Calculations on Al2InN4Sc [P2/m, #10] ((001) biaxial strain, ε = +2%) with M06 yield a computed smallest direct gap of 3.712 eV.

Calculations on LuSc3O6 [R3] with MACE-MPA-0 (machine-learned potential) yield a volume of 12.3 Å³/atom.

With DFT-HSE06, we obtain for zirconium tin carbide MAX phase [P6_3/mmc, #194] (remark: doubtful: it includes the strain energy of another functional's geometry) a formation energy of -0.93 eV/atom.

Calculations on Ge3Si6Sn [Imm2, #44] (+3% equibiaxial strain in (100), other strain components zero) with BEEF-vdW (remark: without LO-TO splitting) yield a highest zone-center phonon of 442 cm-1.

Calculations on CdSeTe3Zn3 [Amm2, #38] (+1% equibiaxial strain in (010), other strain components zero) with M08-HX yield a computed smallest direct gap of 4.147 eV.

Calculations on RhSY [F-43m, #216] with DFT-r2SCAN yield a density of 6.395 g/cm³, a mean distance to the nearest neighbour of 2.663 Å, a lattice constant a of 6.149 Å and a mean distance from the S site to its 4 nearest neighbours of 2.663 Å.

Calculations on Ta2Se [P4/nmm] (+2.4% uniaxial strain along [100], other dimensions held) with r²SCAN+D3(BJ) yield a mean distance to the nearest neighbour of 2.727 Å, a shortest distance from Ta to its first shell of neighbours of 2.685 Å and a longest distance from Ta to its first shell of neighbours of 3.444 Å.

With SOGGA, we obtain for CaMgRb2Sb2 [P-4m2, #115] a bulk modulus of 21 GPa.